DFT results

WC gives the neutral point defect V_P in Al2NP (R3m, rhombohedral) (28-site supercell) a total spin moment per cell of 0.926 μ_B and a largest on-site spin moment of 0.391 μ_B.
DFT-PBE predicts that the neutral point defect V_Sc in LiNbO3-type FeScO3 (40-site supercell) has a total spin moment per cell of 3 μ_B and a largest on-site spin moment of 3.665 μ_B.
DFT-PBE predicts that the neutral point defect V_Fe in FeNbB (P31m, trigonal) (27-site supercell) (remark: doubtful) has a total spin moment per cell of 3.657 μ_B.
DFT-PBEsol predicts that the point defect Ti_In in lithium indate (I4_1/amd, tetragonal) (25% Ti-doped) (remark: doubtful: the moment doesn't fit the electron count, so bands are partly filled on this k-mesh) has a total spin moment per cell of 0.664 μ_B and a largest on-site spin moment of 0.402 μ_B.
r2SCAN+D3(BJ) gives a neutral F vacancy (site 2 of 4) in CsAs4F13 (I-4) (36-atom cell) a total spin moment per cell of 1 μ_B and a largest on-site spin moment of 0.142 μ_B.
WC predicts that a neutral In vacancy in InAl3N4 (P3m1) (32-atom cell) (remark: doubtful: the moment doesn't fit the electron count, so bands are partly filled on this k-mesh) has a total spin moment per cell of 2.233 μ_B and a largest on-site spin moment of 0.210 μ_B.
DFT (LDA) predicts that Ga substituting for Ge (site 2 of 2) in HfZrGe2O8 (I-4) (25% Ga) has a total spin moment per cell of 0.987 μ_B and a largest on-site spin moment of 0.102 μ_B.
PBE+D3(BJ) gives the neutral point defect Ga_S in β-gallium monosulfide (P6_3/mmc, hexagonal) (biaxial ε∥ = +0.8% on (0001), 32 atoms/cell) (remark: doubtful: the moment doesn't fit the electron count, so bands are partly filled on this k-mesh) a total spin moment per cell of 0.556 μ_B and a largest on-site spin moment of 0.082 μ_B.
r2SCAN+D3(BJ) gives the point defect F_O (next to 6 Mg) in Zn2Mg3O5 (R-3m, rhombohedral) (20% F-doped) (remark: doubtful) a total spin moment per cell of 0.100 μ_B and a largest on-site spin moment of 0.021 μ_B.
revPBE+D3(BJ) gives the point defect S_N (next to 3 Ge and 1 Si) in Ge3Si3N8 (R-3m, rhombohedral) (site fraction 1/16) (remark: doubtful) a total spin moment per cell of 0.092 μ_B and a largest on-site spin moment of 0.047 μ_B.
revPBE predicts that the point defect F_O (3-fold site) in NBT (C2/m, monoclinic) (site fraction 1/18) has a total spin moment per cell of 1 μ_B and a largest on-site spin moment of 0.112 μ_B.
DFT-PBEsol predicts that a neutral Ge vacancy in a sheet of GeBi2Te4 (under +1% of biaxial strain in its plane, 28-atom cell) (remark: doubtful) has a total spin moment per cell of 0.211 μ_B and a largest on-site spin moment of 0.023 μ_B.